- Y6SbP2S3 (P-1): DFT-r2SCAN density of states within about 0.4 eV of the Fermi level 0.308 states/eV per atom
- IrNiO4 (I41md): DFT-PBEsol (remark: doubtful) net moment 0.1 μB/atom
- Ti2Al3 (110) surface (P4/m), 17.7-Å-thick slab: DFT-HSE06 calculated band gap 0.0 eV
- Ca3CuGa3Sn2 (P-62m): DFT-r2SCAN density of states within about 0.4 eV of the Fermi level 0.292 states/eV per atom
- CaTiF6 (001) surface (Fm-3m), 12.3-Å-thick slab: DFT-PBEsol ionization energy 9.2 eV
- Y8SnSb3Te4 (R-3m): DFT-PBEsol bulk modulus 64 GPa
- Ni2GeO4 (Fd-3m), chromium replacing germanium, 1 of 4 replaced: DFT-r2SCAN calculated widest gap near the Fermi level 1.192 eV, calculated gap between filled and empty levels 1.192 eV
- NbVC (C2/m), (010) surface, 9.0 Å film: HISS work function 3.1 eV
- Ca3SiO4Br2 (P-1): DFT-HSE06 mean electron mass 0.38 m_e
- InGaNAs (P3m1), (11-20) surface, 5.6 Å film: DFT-r2SCAN electron affinity 4.6 eV
- Mg3CdB8 (P6/mmm): SevenNet-0 (machine-learned potential) energy of formation 0.0 eV/atom
- TaSnS3Se (P3m1): OFR2 (remark: doubtful) density of states within about 0.4 eV of the Fermi level 0.296 states/eV per atom
- Pd12In3Sn (P4/mmm), lead replacing indium (site 1 of 2), 1 of 6 replaced: SG4 substitution energy 0.6 eV
- BaCaAg2TeSF2 (Imm2): DFT-r2SCAN mean electron mass 0.33 m_e
- HfNiAl5 (P4/mmm), titanium replacing hafnium, 1 of 4 replaced: DFT-HSE06 density of states within about 0.4 eV of the Fermi level 0.314 states/eV per atom
- La4GeAsS2 (P2/m), neutral Ge-on-As antisite, 32-atom cell: DFT-r2SCAN density of states within about 0.4 eV of the Fermi level 0.251 states/eV per atom
- D022 VPt3 (100) surface, 3.8-Å-thick slab: vdW-DF-cx net moment 0.2 μB/atom
- Mg2Cd3Zn3O8 (Pm), neutral zinc on the magnesium site (site 1 of 2), 32-atom supercell: DFT-HSE06 mean outward shift of the defect site's first shell of neighbours 0.011 Å, largest shift of a host atom 0.016 Å
- Ga6PSb5 (Pmm2): DFT-HSE06 calculated widest gap near the Fermi level 0.610 eV, calculated gap between filled and empty levels 0.610 eV
- BaGeO3 (100) surface (P212121), 6.8-Å-thick slab: DFT-r2SCAN ionization energy 5.6 eV
- La2Ti2O7 (C2/m): vdW-DF-cx (remark: doubtful) hole mass (harmonic mean over directions) 1.557 m_e
- CrOCl (Pmmn): r2SCAN+rVV10 net moment 1.0 μB/atom
- PdNi2 (Immm): MACE-MPA-0 (machine-learned potential) bulk modulus 182 GPa
- MnGa3 (100) surface (P42/mnm), 6.2-Å-thick slab: DFT-r2SCAN density of states within about 0.2 eV of the Fermi level 0.416 states/eV per atom, spin polarisation near the Fermi level 21.17 %, largest spin moment on one atom 4.203 μB
- Bi2Se2ClI (P3m1), sulfur replacing iodine, 1 of 4 replaced: rVV10 calculated widest gap near the Fermi level 0.817 eV, calculated gap between filled and empty levels 0.000 eV
- GaAl3P2Sb2 (Cm), germanium replacing phosphorus (next to 2 Al and 2 Ga), 1 of 12 replaced: DFT-HSE06 calculated widest gap near the Fermi level 1.192 eV, calculated gap between filled and empty levels 0.000 eV
- AgC4N3 (Ima2), platinum replacing silver, 1 of 6 replaced: HSE06+D3(BJ) (remark: doubtful) calculated widest gap near the Fermi level 1.975 eV
- RuZn2Si, (10-10)-oriented film, film thickness ~10 Å, plane indexed on the ordered lattice, Co replacing the outermost Ru atoms: DFT-HSE06 calculated band gap 0.0 eV
- MgTiAu4 (010) surface (Cmmm), 4.3-Å-thick slab: WC density of states within about 0.2 eV of the Fermi level 1.085 states/eV per atom
- Al3AsSb2 (Pm), zinc replacing aluminum (site 4 of 6), 1 of 12 replaced: vdW-DF3-opt1 (remark: doubtful: it includes the strain energy of another functional's geometry) substitution energy 0.8 eV
- wurtzite-stannite MgCu2SiS4, molybdenum replacing magnesium, 1 of 4 replaced: DFT-r2SCAN net spin moment of the cell 2 μB, largest spin moment on one atom 1.289 μB
- Ir4Ni (R-3m): DFT-r2SCAN lattice constant a 2.698 Å, lattice constant c 32.30 Å, density 20.24 g/cm³, mean distance to the nearest neighbour 2.620 Å, shortest distance between two atoms 2.567 Å